DFT results

## CoCp2 adsorbed on Si(100)-(2×1), with one OH and one H on each dimer, and every OH on the same side of the row, adsorbed as the whole molecule, 0.85 per square nanometre
rev-vdW-DF2//r2SCAN+rVV10 results
remark: not checked against measurements; the gap nearly closes, so it's sensitive to the cell and method
energy of adsorption, negative when adsorption is favorable: -0.60 eV

## initially bare GaAs(110), after adsorbing 1.5 Cl per nm², reaction 1/2 Cl2(g) → Cl(surface), 1.35 nm² cell
r2SCAN+rVV10 results
remark: this method missed its lab check on metals
mean reaction energy between zero coverage and this coverage: -1.70 eV

## sapphire (Al2O3), (C_O + C_Al) complex, in the q = -1 charge state
r2SCAN results
average Bader charge of 2 O atoms 3.2 Å from the defect center: -1.67 e
Bader charge on a single O atom at 3.3 Å from the defect centre: -1.64 e
Bader charge on a single O atom at 3.4 Å from the defect centre: -1.68 e
Bader charge on a single Al atom at 3.4 Å from the defect centre: 2.52 e

## hexafluoroacetylacetone (enol) adsorbed on Ir(111), with a quarter layer of O in fcc hollows (2×2), adsorbed as the whole molecule, 0.98 per square nanometre
rev-vdW-DF2 results
remark: a bond of the surface opens
min. d(C–O), adsorbate C to surface O: 1.33 Å

## an O vacancy near the interface of amorphous Al2O3 on amorphous InGaZnO4, 0.2 Å into the amorphous InGaZnO4 from interface 1, total charge +1, reaction: H in the O vacancy → the vacancy + H on a nearby anion
r2SCAN + harmonic transition-state theory results
remark: one path at one site in one model; only H's modes are counted; no tunnelling; not checked against measurements
deuterium kinetic isotope effect (k_H/k_D) on the forward rate constant at 125 °C: 1.9
deuterium kinetic isotope effect (k_H/k_D) on the forward rate constant at 400 °C: 1.6

## gas-phase ion-pair formation e⁻ + InEt2(hmds) → InEt(hmds)⁺ + C2H5⁻ + e⁻, hmds: bis(trimethylsilyl)amido
r2SCAN-D4//ωB97X-D3(BJ) results
remark: not checked against measurements
thermodynamic threshold (T = 0 K): 8.22 eV

## a free-standing (110) film of 4 cation layers cut from rutile (P42/mnm) GeO2, 2×1 cell, with 2 H2O taken up on each face per 36 Å² cell
r2SCAN+rVV10 results
remark: not checked against measurements; sensitive to the arrangement of H; the k-mesh can miss a band edge
depth of the bulk conduction band minimum below the mean vacuum level of the two faces: 4.53 eV

## reaction 5 Nb(CH3)3Cl2(g) + 3 SiCl4(g) + 37/2 H2(g) → Nb5Si3(s) + 15 CH4(g) + 22 HCl(g)
ωB97M(2) with measured sublimation enthalpies and rev-vdW-DF2's formation energy of the solid results
remark: the same calculation in ωB97M-V missed its lab check
298 K reaction enthalpy: -5.40 eV